Calculated properties

| formula | symmetry | case | experiment | theory | remark | result |
|---|---|---|---|---|---|---|
| Ni3Au2Cd3 | No. 47 | - | - | PET-OMAD-S (machine-learned potential) | without LO-TO splitting | maximum zone-center phonon frequency (no LO-TO splitting) 206 cm-1 |
| Nd2CuO4-type La2PdO4 | - | at 2 GPa | - | revPBE | doubtful | average DOS within approximately ±0.2 eV of the Fermi level 0.363 states/eV per atom |
| ordered HgSe0.5Te0.5 | No. 156 | +2% uniaxial strain along [11-20] | - | SevenNet-0 (machine-learned potential) | - | strain energy per atom 0.691 meV atom⁻¹; uniaxial normal stress (compression negative) 0.330 GPa |
| Fe4N | No. 166 | - | Fe4N (Pm-3m): formation enthalpy = -2.55 kcal/mol, or -0.0221 eV/atom (298 K) | MACE-MPA-0 (machine-learned potential) | - | formation energy 0.13 eV atom⁻¹ |